Ni5Pt4Fe3 (No. 47) by MACE-MPA-0 (machine-learned potential) -> bulk modulus 212 GPa
SnGe3Si2N8 (Pm) by PET-MAD-S 1.6 (machine-learned potential) -> bulk modulus 183 GPa
InGaSSe (P63mc), sheet, 2 layers by r²SCAN+D3(BJ) -> theoretical band gap 1.70 eV
Ga4PAs2Sb (No. 156), neutral vacancy on the gallium sublattice (next to 1 As and 3 Sb), 32-atom cell by PBE -> mean outward shift of the defect site's first shell of neighbours -0.338 Å, largest shift of a host atom 0.368 Å
Ga2SeS (No. 156) by BLYP+D3 -> theoretical widest gap near the Fermi level 1.022 eV, theoretical gap between filled and empty levels 1.022 eV
SnO2 (stannic oxide) (No. 164), two-dimensional (2D) nanosheet, 1 layer by r²SCAN+D3(BJ) -> electron affinity 5.62 eV [lab value: SnO2 (phase not stated): electron affinity 4.3 eV (conduction band minimum relative to vacuum)]
Rh2ThSi2 (No. 139), (100) slab, 6.1 Å film by r2SCAN -> density of states within about 0.2 eV of the Fermi level 0.729 states/eV per atom
Al5BN4P2 (No. 156), arsenic on the phosphorus site (3-fold site), 1 in 8 by PBE+D3 -> density of states within about 0.4 eV of the Fermi level 0.105 states/eV per atom